Computed values

compound & symmetry & case & functional & density of states within about 0.2 eV of the Fermi level [states/eV per atom] \\
\hline
Rh$_3$Cu(100) slab & I4/mmm, tetragonal & d$_{slab}$ = 9.3 Å & HSE03 & 1.029 \\